tetragonal Mn$_{6}$Fe$_{7}$ (I4/mmm, #139) by r2SCAN meta-GGA → largest atomic moment 3.81 μB, magnetisation 0.00 T, size of the spin polarisation at Fermi level 0.00 %
tetragonal TiW$_{7}$ (P4/mmm, #123) by r2SCAN meta-GGA → shear modulus 134 GPa, Young's modulus 348 GPa